copper germanide (Cu6Ge) (R-3m), (0001)-oriented surface, terminated by Ge over Cu and, on the other side, terminated by Cu over Cu and Cu by r²SCAN → averaged surface energy E_surf 1.43 J/m², directionally averaged mean tensile surface stress f 1.8 N/m
Ca6As3P (P2_1/c), (001)-oriented surface, terminated by half a plane of Ca2As2 over 2 Ca, AsP, 2 Ca and Ca2As2, from the bulk band edges by r2SCAN+rVV10 → ionization potential 3.66 eV
CaZr2TeO8 (Cmmm), Sb on Te's site, in the growth that favours it most by r2SCAN with HSE06 band edges (remark: further charges may be stable) → defect formation energy with EF halfway between the VBM and CBM 0.69 eV
14H-SiC, (10-10)-oriented surface, terminated by SiC (out of Si5C5) over Si3C3 (out of Si5C5) and Si4C4 by r²SCAN → electron work function 4.83 eV; vs observed: SiC (phase not stated): work function = 3.5 eV (effective Richardson value, thermionic emission)
In2GeSe (I-42d), point defect N_Ge by r2SCAN+rVV10 with HSE06 band edges (remark: further charges may be stable) → (0/+) level relative to the valence band maximum 0.48 eV, (0/+) level's depth below the conduction band minimum 0.00 eV
Cr3Rh intermetallic (Pm-3n), (110)-oriented surface, terminated by Rh over Cr by r²SCAN → electron work function 4.21 eV
Zr3Ru3Ge2Si (P-62m), (10-10) surface, ending in Zr over Ge by r²SCAN → direction-averaged surface stress (tensile positive) 4.1 N/m
β-MoMgO4, (001)-oriented surface, terminated by O (out of MgO) over Mo, from the bulk band edges by r²SCAN → CBM depth below vacuum 4.36 eV